Calculated properties

Within rev-vdW-DF2//r2SCAN+rVV10, HfCl4 adsorbed on a full inhibitor layer of 1-octanethiol (bound by OctSH → C8H17S* + ½ H2; 5.7 per nm²) on pristine Ru(0001) (1.57 nm² cell) (remark: not checked against measurements) is found to have a molecular adsorption energy (negative if bound) of -0.26 eV.
Within HSE06-D3(BJ)//r2SCAN+rVV10, the reaction C2H5S2* + H* → ethanedithiol at a full inhibitor layer of 1,2-ethanedithiol (bound by ethanedithiol + NH2* → C2H5S2* + NH3; 3.4 per nm²) on amorphous Si3N4 surface with 4.3 NH2 nm⁻² and 4.3 NH nm⁻² (1.16 nm² cell) (remark: r2SCAN+rVV10 missed its lab check on layers' densities and losses; its edge-sharing tetrahedra may be unusually reactive; one patch of a glass that a learned potential made; the adsorbed product is no minimum; the reference surface relaxed to a lower form; the slab has a lower form) is found to have a reaction energy (to the adsorbed products) of 3.08 eV and a desorption energy of the gaseous product of 0.67 eV.
(cyclopentadienyl)tris(dimethylamido)zirconium adsorbed on a full inhibitor layer of (dimethylamino)trimethylsilane (bound by SiMe3(NMe2) + H* → SiC3H9* + C2H7N; 2.5 per nm²), less one molecule per cell, on a-HfO2 (6.7 OH/nm²) (1.19 nm² cell) was studied in HSE06-D3(BJ)//r2SCAN+rVV10 (remark: not checked against measurements; one patch of a glass that a learned potential made), where its molecular adsorption energy (negative if bound) equals -1.31 eV.
Within transition-state theory on r2SCAN+rVV10, the reaction O-H* + CoCp(CO)2 → O-Co(CO)2* + CpH (CoCp(CO)2 = dicarbonyl(cyclopentadienyl)cobalt) at a full inhibitor layer of (dimethylamino)trimethylsilane (bound by SiMe3(NMe2) + H* → SiC3H9* + C2H7N; 2.8 per nm²), less one molecule per cell, on amorphous SiO2 with 4.1 OH per nm² (1.45 nm² cell, gas at 10 Pa) (remark: not checked against measurements; one patch of a glass that a learned potential made; the slab has a lower form; with estimated vibrations) is found to have a log10 of the prefactor of the reaction from the adsorbed state in s⁻¹ (250 °C) of 12.8 and a log10 of the rate constant of the reaction from the adsorbed state in s⁻¹ (250 °C) of -7.9.